Computed values

compound & space group & functional & result \\
\hline
Sc2SeS2 & Immm & r²SCAN & κL along a at 300 K (BTE, r2SCAN) 12.85 W/(m·K); b-axis κl at T = 300 K obtained by solving the BTE with the r²SCAN functional 9.68 W/(m·K); lattice thermal conductivity along the c axis at 300 K (BTE, r2SCAN) 7.43 W/(m·K); cutoff MFP giving half of the total lattice thermal conductivity at 300 K by the BTE with the r2SCAN meta-GGA 36.1 nm; Tr(κL)/3 of the isotopically pure material at 300 K (BTE, r2SCAN functional) 10.12 W/(m·K); 4ph share of heat-carrying phonon scattering at T = 300 K in r2SCAN 13.5 % \\
Ag₄HgGe₂S₇ & Cc, #9 & r2SCAN+rVV10 & calculated Eg 0.9 eV \\